First-principles data

Compound & Symmetry & Functional & Remark & net magnetization [μ_B/atom] \\
\hline
BaLaCo4As4 & P4/mmm, No. 123 & r2SCAN & the magnetic order is undecided & 0.00 \\
GdFeB4 & Pbam, No. 55 & r2SCAN & - & 0.91 \\
BaB4Se7 & Pmn21 & r2SCAN & - & 0.00 \\
kesterite-type Cu2ZnSnS4 & - & HSE06+D3 & - & 0.00 \\
Gd2BiO2 & I4/mmm & r²SCAN+rVV10 & - & 0.00 \\
Mg5Tc2 & I4/mmm, No. 139 & r2SCAN & - & 0.00 \\
NdCoC2 & Cc & r2SCAN & 4f moments left out; the magnetic order is undecided & 0.00 \\
Sr3Nb2O7 & I4/mmm, No. 139 & HSE06 & - & 0.03 \\
PbTb2Se4 & P2/m & r²SCAN+rVV10 & 4f moments left out & 0.00 \\
FeCo7 & Fm-3m, No. 225 & r²SCAN+rVV10 & - & 1.93 \\
CaAg6Ga2 & P4/mmm & r2SCAN & - & 0.00 \\
Y4Rh7Sb6 & Im-3m, No. 229 & r2SCAN & - & 0.00 \\
SrHo2Al2O7 & I4/mmm, No. 139 & r2SCAN & 4f moments left out & 0.00 \\
Na2Zn2O3 & P43212, No. 96 & r2SCAN & - & 0.00 \\
Zr3Ga & P42/n & r2SCAN & the magnetic order is undecided & 0.08 \\
ZrPt5Ga & P4/mmm, No. 123 & r2SCAN & - & 0.00 \\